Simulation summary

monoclinic ZrO2 (P21/c), Ir on Zr's site, charge -3 / r2SCAN meta-GGA (remark: such values missed their lab check) / initial-state shift in O 1s core-electron binding energy (ΔCEBE) from its perfect-crystal value, for a single atom 2.8 Å from the defect center -0.93 eV / initial-state shift in O 1s core-electron binding energy (ΔCEBE) from its perfect-crystal value, for a single atom 3.6 Å from the defect center -0.53 eV / initial-state shift in O 1s core-electron binding energy (ΔCEBE) from its perfect-crystal value, for a single atom 3.7 Å from the defect center -0.51 eV
rutile GeO2, Ni(Ge), in the q = 0 charge state / r2SCAN meta-GGA (remark: such values missed their lab check) / O 1s ΔBE (initial state, defective minus perfect crystal, 6-atom average at 1.9 Å from the defect center) 0.19 eV / Ge 2p ΔBE (initial state, defective minus perfect crystal, 2-atom average at 2.9 Å from the defect center) -0.10 eV / O 1s ΔBE (initial state, defective minus perfect crystal, 4-atom average at 3.4 Å from the defect center) -0.02 eV / Ge 2p ΔBE (initial state, defective minus perfect crystal, 3-atom average at 3.4 Å from the defect center) -0.02 eV
zincite (ZnO), Ag(Zn)–V(Zn) pair, in the q = -1 charge state / r2SCAN meta-GGA (remark: such values missed their lab check) / initial-state shift in O 1s core-electron binding energy (ΔCEBE) from its perfect-crystal value, for a single atom 1.8 Å from the defect center -0.28 eV / O 1s ΔBE (initial state, defective minus perfect crystal, 2-atom average at 2.3 Å from the defect center) -1.05 eV / initial-state shift in O 1s core-electron binding energy (ΔCEBE) from its perfect-crystal value, for a single atom 2.5 Å from the defect center 0.15 eV / initial-state O 1s ΔBE referenced to the defect-free host (1 atom, distance to defect center 3.3 Å, algebraic minimum over 2 nonequivalent sites at that distance) -1.51 eV / mean O 1s BE shift vs. defect-free bulk in the initial-state approximation (2 atoms 3.3 Å from the defect centre, higher-valued of 2 groups at this distance) -0.21 eV / initial-state shift in O 1s core-electron binding energy (ΔCEBE) from its perfect-crystal value, for a single atom 5.8 Å from the defect center -0.49 eV
cubic Y2O3 (Ia-3), Al on Y's site next to Ge on Y's site, charge +1, on the Y site with 6 O at 2.28 Å and the Y site with 6 O at 2.25 to 2.33 Å / r2SCAN meta-GGA (remark: such values missed their lab check) / initial-state shift in O 1s core-electron binding energy (ΔCEBE) from its perfect-crystal value, for a single atom 1.4 Å from the defect center -0.30 eV / initial-state shift in O 1s core-electron binding energy (ΔCEBE) from its perfect-crystal value, for a single atom 1.6 Å from the defect center 0.81 eV / initial-state shift in O 1s core-electron binding energy (ΔCEBE) from its perfect-crystal value, for a single atom 2.5 Å from the defect center 0.17 eV / initial-state shift in O 1s core-electron binding energy (ΔCEBE) from its perfect-crystal value, for a single atom 2.7 Å from the defect center 1.20 eV / initial-state O 1s ΔBE referenced to the defect-free host (1 atom, distance to defect center 2.8 Å, algebraic minimum over 2 nonequivalent sites at that distance) 0.08 eV / O 1s BE(defective) − BE(pristine), initial state only, single atom, higher-valued of 2 kinds of site at 2.8 Å from the defect centre 1.24 eV
HfZrO4 (No. 7), Ta(Hf)–V(O) pair, polar orthorhombic phase, alternating Hf/Zr (001) layers, charge state +3, O site coordinated by 2 Hf (2.13–2.25 Å) and 2 Zr (2.13–2.26 Å) / r2SCAN meta-GGA (remark: such values missed their lab check) / O 1s BE(defective) − BE(pristine), initial state only, single atom, higher-valued of 2 kinds of site at 3.1 Å from the defect centre 1.03 eV / initial-state shift in O 1s core-electron binding energy (ΔCEBE) from its perfect-crystal value, for a single atom 3.4 Å from the defect center 0.43 eV / initial-state shift in O 1s core-electron binding energy (ΔCEBE) from its perfect-crystal value, for a single atom 3.5 Å from the defect center 0.57 eV / initial-state shift in O 1s core-electron binding energy (ΔCEBE) from its perfect-crystal value, for a single atom 4.1 Å from the defect center 0.64 eV / initial-state shift in O 1s core-electron binding energy (ΔCEBE) from its perfect-crystal value, for a single atom 4.2 Å from the defect center 0.37 eV / initial-state shift in O 1s core-electron binding energy (ΔCEBE) from its perfect-crystal value, for a single atom 5.0 Å from the defect center 0.67 eV
HfSiO4 (No. 141), vanadium replacing hafnium, in the q = +1 charge state / r2SCAN meta-GGA (remark: such values missed their lab check) / O 1s ΔBE (initial state, defective minus perfect crystal, 4-atom average at 2.0 Å from the defect center) 1.02 eV / O 1s ΔBE (initial state, defective minus perfect crystal, 4-atom average at 2.2 Å from the defect center) 0.74 eV